Simulation summary

Compound & Symmetry & Case & Theory & Remark & Result \\
\hline
gas-phase DEA channel InCl(OH2) + e⁻ → In(OH2)⁻ (as loosely bound fragments) + Cl & - & - & ωB97M-V//ωB97X-D3(BJ) & not checked against measurements & thermochemical threshold energy at 0 K 4.19 eV \\
a free-standing (001) film of 6 cation layers cut from brookite (Pbca) TiO2 & - & indexed on a 9.2 × 5.4 × 5.1 Å cell, with 2 × (O replaced by NH) on each face per 50 Å² cell & r2SCAN+rVV10 & the same calculation in HSE06 missed its lab check; sensitive to the arrangement of H; the k-mesh can miss a band edge & ionisation energy (from the bulk band edge, mean of both faces) 6.75 eV \\
gaseous Zn(SMe) & - & name: (methanethiolato)zinc & ωB97M-V//ωB97X-D3(BJ) & - & Zn 4s share of the orbital emptied by vertical ionization 52 %; S 3p share of the orbital emptied by vertical ionization 34 %; share of the orbital emptied by vertical ionization that lies outside the free atoms' occupied shells 11 %; root-mean-square radius of the orbital emptied by vertical ionization 2.0 Å \\
gas-phase reaction BEt3 + H2O → BEt2(OH) + C2H6 & - & - & r2SCAN-D4//PBE0-D3(BJ) & not checked against measurements; the barrier from the reactants' complex may be much higher & activation enthalpy at 298 K (one step, from separated reactants) 71.8 kJ/mol \\
Rh4 cluster on Pt(111) & - & lowest-energy structure found, unreacted with the surface & PBEsol & the same calculation in r2SCAN+rVV10 missed its lab check & binding energy per atom against isolated adatoms (positive if bound) 0.66 eV; energy to detach one atom as an isolated adatom 0.94 eV; energy per atom relative to the bulk metal 1.22 eV; binding energy per atom against free atoms (positive if bound) 5.46 eV; energy to split into adsorbed clusters of 2 and 2 atoms 1.18 eV \\
amorphous phase of CaMgSi2O6 & - & reaction Mg-O + H2O → Mg-OH + H-O of one molecule with one Mg-O bond, for the bond with the lowest-lying transition state identified & PBE0-D3(BJ) on r2SCAN+rVV10 geometries & barely checked against measurements; a learned potential made the glass; probably about 0.2 eV too low, to judge by coupled cluster on molecules; the search is unsure in glasses with a metal; the molecule may have easier ways to react; the attacked bond doesn't fully break; includes the molecule's move from another atom, where it may react more easily & activation barrier (from the molecule's lowest state beside the bond) 0.35 eV \\
c-In2O3 & - & phosphorus-on-indium substitution, In site (6 × O, 2.13–2.23 Å), q = +2 & r2SCAN & such values missed their lab check & initial-state O 1s binding-energy shift from the perfect crystal (mean over 2 atoms 1.6 Å from the defect's centre, the lower in value of 2 sorts there) 1.16 eV; initial-state O 1s binding-energy shift from the perfect crystal (mean over 2 atoms 1.6 Å from the defect's centre, the higher in value of 2 sorts there) 1.64 eV; initial-state O 1s binding-energy shift from the perfect crystal (mean over 2 atoms 2.8 Å from the defect's centre) 0.01 eV; initial-state O 1s binding-energy shift from the perfect crystal (mean over 2 atoms 4.3 Å from the defect's centre) 0.94 eV \\
Lu4Rh7Ge6 & No. 229 & structure optimized with r2SCAN & PBEsol + Boltzmann transport with a constant relaxation time & the same calculation in r2SCAN missed its lab check on Hall coefficients for a constant mean free path; the mean Hall coefficient's sign depends on the scattering that is assumed & ordinary weak-field Hall coefficient at 295 K (negative if electron-like) 0.148 ×10⁻¹⁰ m³/C \\
the reaction SiBr3CH3* → SiBr3* + CH3* on Si-terminated NbSi2(10-12) & - & - & RPBE//rev-vdW-DF2 & only an estimate, as no saddle converged; further bonds break past the saddle; the reactant is unbound in this method, so this means little & activation barrier from the adsorbed reactant 1.82 eV \\
gas-phase reaction NiI2 → NiI + I & - & - & a collision-limit estimate on r2SCAN-D4//PBE0-D3(BJ) & not checked against measurements; spin-orbit coupling is treated only roughly & log10 of an upper bound on the high-pressure rate constant in s⁻¹ (200 °C) -15.2; log10 of an upper bound on the high-pressure rate constant in s⁻¹ (300 °C) -9.7; log10 of an upper bound on the high-pressure rate constant in s⁻¹ (400 °C) -5.8 \\
polar orthorhombic (Pca2_1) ZrO2, V on 12.5% of cation sites, compensating cation vacancies on 3.12% of cation sites & - & unstressed, one Zr27V4O64 SQS, +P to −P along the lowest unconstrained path located, 32 f.u. switched & LDA & not checked against measurements & switching barrier 26.9 meV per formula unit \\
W native oxide, modeled as a-WO3 with 4.1 OH/nm² & - & H2 adsorbed on a full inhibitor layer of (dimethylamino)trimethylsilane (bound by SiMe3(NMe2) + H* → SiC3H9* + C2H7N; 2.7 per nm²), 1.46 nm² of surface per supercell & r2SCAN+rVV10 & this method missed its lab check on layers' densities and losses; one patch of a glass that a learned potential made & molecular adsorption energy (negative if bound) -0.07 eV \\